{"compound": "reactant complex of the gas-phase protolysis Rh(C2H4)2Cp + HCl → Rh(C2H4)2Cl + CpH", "system": "singlet", "method": "PBE0-D3(BJ)//ωB97X-D3(BJ)", "remark": "not checked against measurements", "enthalpy at 298 K relative to the separated reactants [kJ/mol]": -31.9}
{"compound": "dissociative ionization of gaseous AsH2Cl into AsHCl + H⁺ + 2 e⁻ by electron impact", "method": "r2SCAN-D4//ωB97X-D3(BJ)", "remark": "not checked against measurements", "thermochemical threshold energy at 0 K [eV]": 16.46}
{"compound": "tantalum nitride", "space_group": "No. 187", "system": "interstitial oxygen (O_i) diffusion, in the fastest direction, along [001], under 1 bar of O2, as if the solution stayed dilute and no compound formed", "method": "RPBE + harmonic transition-state theory on rescaled r2SCAN geometries and vibrations", "remark": "not checked against measurements; a lower path may have been missed", "log10 of the permeability in atoms/(m s) (100 °C)": -41.1, "log10 of the permeability in atoms/(m s) (400 °C)": -14.9, "log10 of the permeability in atoms/(m s) (800 °C)": -2.8}
{"compound": "HfCo2Si2", "space_group": "I4/mmm", "method": "RPBE", "remark": "not checked against measurements", "Fermi surface area summed over both spins [Å⁻²]": 24.1, "mean Fermi velocity [×10⁵ m/s]": 4.73, "density of states at the Fermi level [states/(eV atom)]": 0.488}
{"compound": "clean Si(001)-2×1", "system": "reaction PH3(g) → PH2* + H* (dissociative adsorption; PH2 goes to the Si atom and H to the Ga atom) at the two atoms of one dimer (bare Si and bare Ga), 2.36 nm² cell", "method": "RPBE//r2SCAN+rVV10", "remark": "not checked against measurements; the adsorbed state is at another site", "adsorption energy before reaction (negative if bound) [eV]": -0.64}
{"compound": "zinc-blende SiGe", "space_group": "F-43m", "system": "Fe on Si's site, an ordered alloy, net spin 4 μB at charge 0 and 5 μB at charge -1", "method": "DD-r2SCAN", "remark": "the spin is unsure; such values missed their lab check", "emission width at 0 K (electron capture at charge 0) [eV]": 0.07, "emission width at 0 K (hole capture at charge -1) [eV]": 0.05}
{"compound": "the aqueous equilibrium [Ge(HO2)(OH)3(H2O)] + H2O2 ⇌ [Ge(HO2)2(OH)2(H2O)] + H2O", "system": "ligand, in any protonation state: peroxide", "method": "ωB97M-V/SMD//B3LYP-D4 with 12 explicit outer waters", "remark": "not checked against measurements, and ωB97M-V/SMD's mean absolute error on binding constants is 1.8 log units", "log10 of the equilibrium constant at 25 °C": -2.6, "standard Gibbs energy of reaction at 25 °C [kJ/mol]": 15.1}
{"compound": "[Zn(H2P2O7)(H2O)4](aq)", "system": "octahedral, singlet, ligand bound by 2 phosphoryl O, protonated at phosphoryl O ×2; ligand, in any protonation state: pyrophosphate", "method": "ωB97M-V/SMD//B3LYP-D4 with no outer waters", "intrinsic atomic orbital charge on Zn [e]": 1.57, "intrinsic atomic orbital charge on the H2P2O7 ligand [e]": -1.77, "mean intrinsic atomic orbital charge per water ligand [e]": 0.05, "intrinsic atomic orbital charge on the most positive H [e]": 0.443}
{"compound": "RuF adsorbed on the Ru(0001) surface", "method": "rev-vdW-DF2", "remark": "this method missed its lab check", "formation energy (against Ru(s), HF(g) and H2(g)) [eV]": 0.25}
{"compound": "α-cristobalite SiO2(101) with a surface NH2 density of 4.9 nm⁻²", "system": "surface Si atom (bonded to 3 O and N; 1.5 Å below the surface's top heavy atom; one of 4 alike)", "method": "HSE06 ΔSCF on r2SCAN+rVV10 geometries", "remark": "its lab check passed, but had no case like this; one of several forms of this termination; the surface is metastable, as it has a lower form", "core-level Si 2p3/2 binding energy (from the vacuum level, calibrated to one measured line) [eV]": 106.85, "core-level Si 2p3/2 binding-energy shift (relative to the substrate's own line) [eV]": -0.19}
{"compound": "gas-phase dissociation Ta(NtBu)(NEtMe)3 → Ta(NtBu)(NEtMe)2 + NEtMe", "method": "ωB97M-V//ωB97X-D3(BJ)", "remark": "not checked against measurements", "bond dissociation energy at 0 K [eV]": 4.00}
{"compound": "orthorhombic Hf0.5Zr0.5O2(100) on amorphous Al2O3", "system": "Zr atom (bonded to 6 O at 2.01 to 2.16 Å; 1.6 Å into the orthorhombic Hf0.5Zr0.5O2 from the interface) in a stack", "method": "HSE06 ΔSCF", "remark": "atoms' shifts narrowly missed their lab check; one small model of the interface; the alloy is an ordered stand-in", "core-level Zr 3d binding-energy shift (relative to the mean line inside the orthorhombic Hf0.5Zr0.5O2) [eV]": -0.20}
{"compound": "bare W(110) surface", "system": "inhibitor layer of aniline (bound by aniline → C6H6N* + ½ H2), 1.48 nm² cell, 0.7 molecules per nm²", "method": "r2SCAN+rVV10", "mean length of the N-W bonds to the surface [Å]": 2.18, "mean length of the C-W bonds to the surface [Å]": 2.41, "mean Bader charge of a molecule's largest adsorbed fragment [e]": -1.64, "change in the cell's dipole moment from the uninhibited surface (positive if its positive end points outward) [e Å]": 0.66}
{"compound": "CH3CH(a) → CH2CH(a) + H(a) on the Ir(211) facet", "method": "optB88-vdW//rev-vdW-DF2", "remark": "not checked against measurements", "reaction energy (each species adsorbed separately) [eV]": -0.49}
{"compound": "freestanding Hf0.5Zr0.5O2 membrane with (111) faces and 3 cation layers, derived from the polar oIII polymorph (Pca2_1)", "system": "polar axis c, Hf and Zr in alternate planes, bare", "method": "r2SCAN+rVV10", "remark": "not checked against measurements", "polar displacement in the film's middle as a share of the bulk's (along the bulk's direction) [%]": 72, "polar displacement of the cations relative to the anions in the film's middle (in-plane magnitude) [Å]": 0.214, "polar displacement of the cations relative to the anions in the film's middle (toward the positive face) [Å]": 0.053}
{"compound": "amorphous In-Ga oxide (In:Ga = 1:1)", "system": "In atom (bonded to 5 O; 2.77 Å from the defect) at interstitial H (charge -1; as a hydroxyl; nearest metals Ga at 2.5 Å, In at 2.6 Å, In at 2.8 Å, In at 2.9 Å and In at 3.0 Å)", "method": "DFT (r2SCAN)", "remark": "not checked against measurements; a learned potential made the glass; metals trap two of the electrons, and in HSE06 such forms are almost never as stable as charge +1; includes a lasting rearrangement of the glass; without the cell's charged background, about 0.2 eV higher per unit of positive charge; with the core hole its sign may differ", "initial-state In 1s binding-energy shift (relative to its element's mean in the defect-free film) [eV]": -0.04, "initial-state In 1s binding-energy shift (relative to the same atom without the defect) [eV]": 0.02}